Calculated properties

Compound  Space group  Theory  Net magnetic moment [μB per atom]
Be2BAsSeS  P3m1, No. 156  DFT-r2SCAN  0.0
Ag2MgGeTe4  I-42m  DFT-r2SCAN  0.0
Sc2HfTaCN3  P4mm  DFT-r2SCAN  0.0
TiPbO3  Cmc21, No. 36  DFT-HSE06  0.0
Be6Co  R-3, No. 148  DFT-r2SCAN  0.0
Ni2B  Fm-3m, No. 225  DFT-r2SCAN  0.0
Cu2GeO3  Cmc21, No. 36  DFT-HSE06  0.0
Pt6MgLi  Fm-3m, No. 225  DFT-r2SCAN  0.0
CdSr4Si7  C2, No. 5  DFT-r2SCAN  0.0
W3B4  Immm, No. 71  DFT-r2SCAN  0.0
Nb2Ti3C3N2  P63mc, No. 186  DFT-r2SCAN  0.0
CsIO3  R3m, No. 160  r2SCAN+rVV10  0.0